First-principles data

crystal	space group	case	method	remark	energy relative to the ordered C2/m structure [meV per atom]
Ba2OHI	P-1	P-1 order with 57% unlike pairs	DFT (LDA)	doubtful: it includes the strain energy of another functional's geometry	4.734
monoclinic TaNbCN	P2$_1$/m	-	BLYP	doubtful: it includes the strain energy of another functional's geometry	-2.065